[DFT (PBEsol)] lanthanum and yttrium co-doped monoclinic ZrO₂ (P21/c) on 3.12% and 3.12% of cation sites respectively, with 1.56% of O sites vacant for charge compensation, stress-free, one quasi-random Zr30LaYO63 cell (remark: not checked against measurements): min(a_pc, b_pc, c_pc) = 5.150 angstrom, intermediate axis length of the pseudocubic unit cell = 5.233 angstrom, largest of the three pseudocubic cell lengths = 5.314 angstrom
[DFT (r2SCAN)] monoclinic (P21/c) HfO2 with Ti on 12.5% of the cation sites, stress-free, one quasi-random Hf28Ti4O64 cell (remark: not checked against measurements): min(a_pc, b_pc, c_pc) = 5.076 angstrom, intermediate axis length of the pseudocubic unit cell = 5.148 angstrom, largest of the three pseudocubic cell lengths = 5.272 angstrom
[DFT (r2SCAN)] Er:Hf₀.₅Zr₀.₅O₂ in the antipolar Pbca phase, 18.8 cation% Er, with compensating V_O on 4.69% of O sites, stress-free, one quasi-random Hf13Zr13Er6O61 cell (remark: not checked against measurements; the antipolar phase is strongly distorted; a more distorted form of the stress-free antipolar phase is lower): min(a_pc, b_pc, c_pc) = 5.106 angstrom, intermediate axis length of the pseudocubic unit cell = 5.153 angstrom, largest of the three pseudocubic cell lengths = 5.227 angstrom
[DFT (PBEsol)] antipolar orthorhombic (Pbca) HfO2, clamped to the polar phase's (101) plane at -2% biaxial strain, in its own lowest orientation (remark: not checked against measurements): min(a_pc, b_pc, c_pc) = 4.917 angstrom, intermediate axis length of the pseudocubic unit cell = 5.032 angstrom, largest of the three pseudocubic cell lengths = 5.211 angstrom
[r²SCAN+rVV10] tetragonal (P42/nmc) Hf0.5Zr0.5O2 with Sc on 6.25% of the cation sites and compensating vacancies on 1.56% of the O sites, clamped to the polar phase's (001) plane at -3% biaxial strain, in its own lowest orientation, one quasi-random Hf15Zr15Sc2O63 cell (remark: not checked against measurements): min(a_pc, b_pc, c_pc) = 4.889 angstrom, intermediate axis length of the pseudocubic unit cell = 5.084 angstrom, largest of the three pseudocubic cell lengths = 5.208 angstrom
[DFT (r2SCAN)] monoclinic (P21/c) Hf0.5Zr0.5O2 with Ga on 3.12% of the cation sites and Ta on 3.12% of the cation sites, stress-free, one quasi-random Hf15Zr15GaTaO64 cell (remark: not checked against measurements): min(a_pc, b_pc, c_pc) = 5.122 angstrom, intermediate axis length of the pseudocubic unit cell = 5.181 angstrom, largest of the three pseudocubic cell lengths = 5.314 angstrom
[r²SCAN+rVV10] P21/c monoclinic phase of ZrO₂ with In dopants at 12.5% of cation sites and charge-neutralizing O vacancies at 3.12% of sites, stress-free, one quasi-random Zr28In4O62 cell (remark: not checked against measurements): min(a_pc, b_pc, c_pc) = 5.168 angstrom, intermediate axis length of the pseudocubic unit cell = 5.203 angstrom, largest of the three pseudocubic cell lengths = 5.333 angstrom
[hybrid DFT (HSE06)] P21/c ZrO₂ with 3.12% of the cations replaced by Si, stress-free, one quasi-random Zr31SiO64 cell (remark: not checked against measurements): min(a_pc, b_pc, c_pc) = 5.139 angstrom, intermediate axis length of the pseudocubic unit cell = 5.166 angstrom, largest of the three pseudocubic cell lengths = 5.344 angstrom